Computed values

formula & symmetry & method & result \\
\hline
IrSr$_{3}$O$_{6}$ & P2$_{1}$/c & r2SCAN & largest spin magnetic moment in an atom-centered sphere 1.19 Bohr magnetons; average spin splitting in the highest 1 eV of occupied states 0.021 eV; mean spin-splitting energy over the first 1 eV of the unoccupied bands 0.016 eV; energy of the lowest competing magnetic order relative to the lowest altermagnetic order 0.3 meV per magnetic atom \\
AlFeCa$_{2}$PO$_{3}$ & P4/nmm & r2SCAN & largest spin magnetic moment in an atom-centered sphere 2.26 Bohr magnetons \\
MgV$_{4}$Sb$_{2}$P$_{6}$O$_{24}$ & C2 & r2SCAN+U & largest spin magnetic moment in an atom-centered sphere 2.20 Bohr magnetons; energy of the lowest competing magnetic order relative to the lowest altermagnetic order -0.8 meV per magnetic atom \\
C$_{16}$H$_{14}$MnN$_{8}$ & P2$_{1}$/c & r2SCAN+rVV10 & largest spin magnetic moment in an atom-centered sphere 4.18 Bohr magnetons; energy of the lowest competing magnetic order relative to the lowest altermagnetic order -1.9 meV per magnetic atom \\